First-principles data

transition-state theory on rev-vdW-DF2//r2SCAN+rVV10 gives RuO4 adsorbed on a full inhibitor layer of butyltrihydroxysilane (bound by Si(nBu)(OH)3 → SiC4H11O3* + H*; 2.8 per nm²), less one molecule per cell, on methyl-terminated amorphous SiO2 with residual OH (2.8 Si-CH3 and 1.4 OH per nm²), a model of SiOCH (1.45 nm² cell) (remark: not checked against measurements; one patch of a glass that a learned potential made; the slab may have a lower form; with estimated vibrations) a Arrhenius activation energy of molecular desorption (250 °C) of 0.52 eV, a log10 of the rate constant of molecular desorption in s⁻¹ (150 °C) of 9.2, a log10 of the rate constant of molecular desorption in s⁻¹ (250 °C) of 10.4 and a log10 of the rate constant of molecular desorption in s⁻¹ (350 °C) of 11.2.
transition-state theory on ωB97M-V//r2SCAN+rVV10 predicts that bis(acetylacetonato)dioxomolybdenum adsorbed on a full inhibitor layer of acetylacetone (enol) (bound by Hacac + NH2* → C5H7O2* + NH3; 3.4 per nm²), less one molecule per cell, on a-Si3N4 with 4.3 NH2/nm² and 4.3 NH/nm² (1.16 nm² cell) (remark: not checked against measurements; crowded by its periodic images; one patch of a glass that a learned potential made; the slab has a lower form; with estimated vibrations) has a Arrhenius activation energy of molecular desorption (250 °C) of 1.06 eV, a log10 of the rate constant of molecular desorption in s⁻¹ (150 °C) of 5.9, a log10 of the rate constant of molecular desorption in s⁻¹ (250 °C) of 8.4 and a log10 of the rate constant of molecular desorption in s⁻¹ (350 °C) of 10.0.
transition-state theory on r2SCAN+rVV10 predicts that tetrakis(dimethylamido)hafnium adsorbed on a full inhibitor layer of methanethiol (bound by MeSH → CH3S* + ½ H2; 8.1 per nm²), less one molecule per cell, on bare W(110) surface (1.48 nm² cell) (remark: not checked against measurements; the reference layer relaxed to a lower form; with estimated vibrations) has a Arrhenius activation energy of molecular desorption (250 °C) of 0.71 eV, a log10 of the prefactor of molecular desorption in s⁻¹ (250 °C) of 19.1, a log10 of the rate constant of molecular desorption in s⁻¹ (150 °C) of 10.6 and a log10 of the rate constant of molecular desorption in s⁻¹ (250 °C) of 12.2.
transition-state theory on r2SCAN+rVV10 predicts that phenol adsorbed on bare Ru(0001) (1.01 nm² cell) has a Arrhenius activation energy of molecular desorption (250 °C) of 2.93 eV, a log10 of the prefactor of molecular desorption in s⁻¹ (250 °C) of 18.4, a log10 of the rate constant of molecular desorption in s⁻¹ (150 °C) of -16.4, a log10 of the rate constant of molecular desorption in s⁻¹ (250 °C) of -9.8, a log10 of the rate constant of molecular desorption in s⁻¹ (350 °C) of -5.2 and a log10 of the rate constant of molecular desorption in s⁻¹ (450 °C) of -2.0.